Compound, Symmetry, System, Method, Remark, Effective mass of electrons [mₑ]
cubic AlP, -, +0.8% (001) biaxial strain, PBE+D3(BJ), -, 0.33
alpha-NaOH, Cmcm, applied [100]–[010] shear of +1.8%, DFT-PBE, -, 0.49
NaMnAs, P4/nmm, -1.2% biaxial strain in the (110) plane, DFT (LDA), doubtful: the gap is so narrow that the bands may be inverted, 1.51
ScB₅N₆, P6̄2m, -, revTPSS, doubtful, 0.64